r2SCAN with the gap of HSE06, with independent particles run on trigonal BiSiBO5 (space group P31, No. 144) finished: max. principal optical refractive index extrapolated to zero photon energy = 1.99, oscillator energy in the single-oscillator model of refractive index dispersion = 9.1 eV
Boltzmann equation in r2SCAN+rVV10 run on Te8S (space group C2), temperature: 300 finished: r2SCAN BTE lattice thermal conductivity at 300 K, averaged over x, y and z = 1.02 W/(m K), lattice thermal conductivity along the least conductive direction at 300 K (BTE, r2SCAN) = 0.68 W/(m K), κ_L anisotropy (max/min) at 300 K from the r²SCAN phonon BTE = 2.23, average phonon broadening relative to mode frequency at 300 K from the BTE with the r2SCAN functional = 2.48 %, Wigner coherence term as a fraction of the total lattice thermal conductivity at 300 K (r2SCAN, Boltzmann transport) = 8.02 %
r2SCAN+rVV10 run on AgZn2InTe4 (space group I-42m) finished: formation energy = -0.4 eV per atom
r2SCANh run on Zn3ZrTi2N6 (space group Cmc21) (remark: without LO-TO splitting) finished: highest-frequency Γ mode without LO–TO splitting = 761 cm^-1
r2SCAN meta-GGA run on orthorhombic germanium nitride (space group Pmn21, No. 31), (110) slab finished: specific surface energy = 1.4 J m⁻²
r2SCAN meta-GGA run on orthorhombic ZrSn2O6 (space group Cmmm, No. 65), (110) slab finished: specific surface energy = 1.5 J m⁻²
Boltzmann equation in PET-MAD, on a structure that the potential relaxed and DFT didn't run on chalcopyrite BeGeP2, temperature: 300 finished: relative coherence contribution to the lattice thermal conductivity at 300 K (BTE, machine-learned potential) = 0.26 %, fractional four-phonon scattering rate Γ_4/Γ_tot of heat-carrying phonons at 300 K from the Boltzmann transport equation (BTE) using an ML interatomic potential = 6.7 %, phonon mean free path at 50% cumulative lattice thermal conductivity at 300 K (BTE, machine-learning potential) = 515.6 nm, κ_lat (a axis, 300 K, MLIP-BTE) = 62.46 W/(m K), MLIP-BTE κ_l ∥ b at 300 K = 62.46 W/(m K), c-axis lattice thermal conductivity at 300 K from the Boltzmann transport equation with a machine-learned potential = 60.93 W/(m K)
r2SCAN+U+rVV10 run on triclinic LuCuO3 (space group P-1, No. 2) finished: density = 8.12 g/cm3, decomposition energy (negative if stable) = 70 meV/atom
HSE06 hybrid DFT run on orthorhombic CaPt3O6 (space group Immm, No. 71) finished: calculated smallest direct band-gap energy E_g,dir = 0.61 eV
r2SCAN+U run on stoppaniite (Be3Fe2Si6O18) finished: shear modulus = 72 GPa, Young modulus = 189 GPa
r2SCAN meta-GGA run on monoclinic ruthenium tetraphosphide (space group C2/c, No. 15), temperature: 300 finished: r2SCAN-BTE phonon thermal conductivity at 300 K, maximised over all directions = 18.03 W/(m K), isotope-pure κ_ph at T = 300 K, averaged over directions (BTE, r2SCAN) = 17.94 W/(m K), four-phonon contribution to the total scattering rate of heat-carrying phonons at 300 K (BTE, r2SCAN) = 3.1 %, phonon mean-free-path at a normalised accumulated thermal conductivity of 0.5 at 300 K (Peierls–Boltzmann equation, r²SCAN) = 98.7 nm, phononic thermal conductivity κ_ph parallel to the crystallographic a axis at 300 K from the BTE at the r2SCAN level = 18.02 W/(m K), lattice contribution to the thermal conductivity along b at 300 K (Boltzmann transport, r2SCAN meta-GGA) = 17.51 W/(m K)
r2SCAN meta-GGA run on triclinic Li18ZnNi3Mn4(CO3)8F18 (space group P-1, No. 2) (remark: the magnetic order is undecided) finished: maximum magnetic moment on an individual atom = 4.26 μB, J_s = 0.24 T, E(lowest non-FM order) − E(FM) = -10 meV per magnetic atom
r2SCAN meta-GGA run on orthorhombic MgBeTe2 (space group Pna21, No. 33), (010) slab finished: specific surface energy = 0.3 J m⁻²
strained cells' levels (r2SCAN, without spin-orbit coupling) run on orthorhombic TlNbSe3 (space group P212121, No. 19), temperature: 600, bands: hse06, carriers: electrons, doping: 19 finished: CBM deformation potential E_def = 1.6 eV
r2SCAN meta-GGA run on tetragonal V6IrSi (space group P-4m2, No. 115), (001) slab finished: electron work function = 4.0 eV
r2SCAN meta-GGA run on orthorhombic Ba4P2O (space group Cmce, No. 64) finished: total magnetic moment per atom = 0.0 μB/atom